DFT-LDA predicts that IrAsTe(0 0 1) surface (space group P21/c) (t_film = 9.3 Å) (remark: doubtful: it includes the strain energy of another functional's geometry) has a γ_surf of 1.12 J/m^2.
r²SCAN+D3(BJ) predicts that In4Se3S (space group Pm) has a CBM effective mass of 0.13 mₑ.
r²SCAN+D3(BJ)-ATM+SOC gives AlPtCa(1 0 0) surface (space group Pnma) (t_film = 10.6 Å) (remark: doubtful) an average DOS within approximately ±0.2 eV of the Fermi level of 0.566 states/eV per atom.
optB86b-vdW gives a neutral Mo-on-Al antisite (site 5 of 5) in Mo2NiAl9 (space group P1) (36-atom cell, from the pure elements) (remark: doubtful: it includes the strain energy of another functional's geometry) a formation energy E_f of 0.65 eV.
HSE12s gives ZrCu2Te3 (space group C2/m) a theoretical band gap of 0.40 eV.
r2SCAN meta-GGA gives the (010) surface of PbCuF4 (space group C2/m) (11.5 Å film) (remark: doubtful: the cells may differ in a second way, such as a distortion that only some of them made, so their differences needn't come from the stated change) a VBM depth below vacuum of 7.57 eV.
PET-MAD-S 1.6 (machine-learned potential) predicts that PdCu3Ta6 (space group Amm2) has a bulk modulus B of 172 GPa.
HSE06 hybrid DFT gives HgCdMgTe3(0 1 0) surface (space group Cm) (t_film = 9.2 Å) a VBM depth below vacuum of 5.84 eV.
SCAN+rVV10 predicts that TiZrTe3(1 0 0) surface (space group P21/m) (t_film = 13.5 Å) has an E_vac − EF of 5.00 eV.
MACE-MPA-0 (machine-learned potential) predicts that a neutral gallium self-interstitial (Ga_i) in GaBaP2O8 (space group C2/m) (36-atom simulation cell, with respect to the elemental phases) has a formation energy E_f of -4.51 eV.
r2SCAN meta-GGA gives nickel-site zinc (ZnNi) (next to 4 Al and 8 Ni) in Al3Ni5 (space group Cmmm) (1 out of 20) an average DOS within approximately ±0.4 eV of the Fermi level of 0.467 states/eV per atom.
r2SCAN meta-GGA predicts that a neutral vanadium self-interstitial in GaCrV2O6 (space group R3) (supercell of 40 atoms) has a maximum host-atom displacement Δr_max of 0.326 angstrom.
HSE06 hybrid DFT predicts that a neutral C interstitial in Ti2CSi (space group P63/mmc) (32-atom cell) has an average DOS within approximately ±0.4 eV of the Fermi level of 0.276 states/eV per atom.
DFT (PBEsol) predicts that a neutral vacant calcium site (VCa) in InCaN (space group P4/nmm) (supercell of 24 atoms) has an average DOS within approximately ±0.4 eV of the Fermi level of 0.289 states/eV per atom.
SevenNet-l3i5+D3(BJ) (machine-learned potential) gives Sb2Te3Se2 (space group Cm) (remark: doubtful: it relaxed to a cell whose proportions differ from the given one's by over 8%) an average volume per atom of 31.6 Å3/atom.
r2SCAN meta-GGA gives carbon-site phosphorus (PC) in Si3C (space group P-6m2) (1 out of 8) an average DOS within approximately ±0.4 eV of the Fermi level of 0.125 states/eV per atom.
HISS gives α-tellurium dioxide(1 0 1) surface (space group P41212) (t_film = 4.1 Å) a VBM depth below vacuum of 6.91 eV.
HSE03 gives a neutral Hf-on-Pt antisite in Hf6PtSn (space group Pm-3) (32-atom cell) an average DOS within approximately ±0.4 eV of the Fermi level of 0.918 states/eV per atom.
r2SCAN meta-GGA gives Cu2Ni5Ru (space group Immm) an average DOS within approximately ±0.4 eV of the Fermi level of 0.955 states/eV per atom, a spin polarization around the Fermi energy of -45.98 % and a largest on-site spin moment of 1.495 Bohr magnetons.
r²SCAN+D3(BJ) predicts that a sheet of SrS2O6 (space group R3) (1 layer) has a VBM depth below vacuum of 8.36 eV.
TM gives Al2AuCa(0 0 1) surface (space group Cmcm) (t_film = 14.0 Å) (remark: doubtful: it includes the strain energy of another functional's geometry) a γ_surf of 1.55 J/m^2.
r2SCAN meta-GGA gives nitrogen-site oxygen (ON) (site 1 of 7) in NbTi5ZrN7 (space group Cm) (1 out of 21) a lattice constant a of 10.13 angstrom, a cell parameter along the b axis of 3.055 angstrom, a c-axis lattice parameter of 9.161 angstrom, an average of the 6 shortest interatomic distances from the doping site of 2.238 angstrom and a ΔV_atom/V_atom of 0.166 %.
r2SCAN meta-GGA predicts that Ru3WSi2(1 1 0) surface (space group P4/mmm) (t_film = 8.1 Å) has an E_vac − EF of 4.77 eV.
v2-sregTM gives Rh3Mn2Li (space group P4/mmm) an average DOS within approximately ±0.4 eV of the Fermi level of 0.866 states/eV per atom, a spin polarization around the Fermi energy of 55.64 % and a largest on-site spin moment of 3.359 Bohr magnetons.